formula & system & method & remark & stable charge state at the VBM of In$_{0.5}$Ga$_{0.5}$As [e] & stable charge state at the CBM of In$_{0.5}$Ga$_{0.5}$As [e] \\
\hline
an O vacancy with added F near the interface of Al2O3 on As-terminated In0.5Ga0.5As(001) & 1.8 Å into the amorphous Al2O3 from interface 1, the upper As-terminated (001) face of In0.5Ga0.5As against Al2O3 & HISS & one site in one model; shallow levels aren't counted & 1 & -1 \\